{"formula": "gaseous Ni(NH2)2", "case": "name: diamidonickel", "xc": "r²SCAN-D4//ωB97X-D3(BJ)", "remark": "not checked against measurements; a structure keeps a stray imaginary mode", "electron affinity (adiabatic) [eV]": 1.12, "anion vertical detachment energy [eV]": 1.11}
{"formula": "gaseous Ir(MeCp)(cod)", "case": "name: (1,5-cyclooctadiene)(methylcyclopentadienyl)iridium", "xc": "ωB97M-V//ωB97X-D3(BJ)", "remark": "not checked against measurements; the ion is at best metastable", "electron affinity (adiabatic) [eV]": -0.79, "anion vertical detachment energy [eV]": 0.34}